[DFT (r2SCAN)] AlAuCu₂ [I4̄m2, tetragonal]: shear modulus = 41.3 GPa, Young's modulus of elasticity = 114 GPa, Poisson's ratio (μ) = 0.38, theoretical density = 10.7 g/cc, bulk modulus B = 155 GPa, AU = 2.5
[DFT (r2SCAN)] V2CrNiIr2Al2 [P-4m2]: σ_abs/V for a small spherical nanoparticle in water at λ = 400–700 nm = 8.7 μm²/μm³, σ_abs/V for a small spherical nanoparticle in water at λ = 700–1350 nm = 4.9 μm²/μm³
[DFT (r2SCAN)] CdPdPr [P6̄2m, hexagonal]: imaginary part of the interband dielectric function at 0.5 eV = 97, imaginary part of the interband dielectric function at 0.75 eV = 55, imaginary part of the interband dielectric function at 1 eV = 35, imaginary part of the interband dielectric function at 1.25 eV = 19, imaginary part of the interband dielectric function at 1.5 eV = 17, imaginary part of the interband dielectric function at 2 eV = 16
[r2SCAN+U] CrMn₂O₅ [P2/c, monoclinic]: elastic stiffness constant C11 = 302 GPa, elastic stiffness constant C12 = 127 GPa, elastic stiffness constant C13 = 116 GPa, elastic stiffness constant C22 = 390 GPa, elastic stiffness constant C23 = 138 GPa, elastic stiffness constant C33 = 335 GPa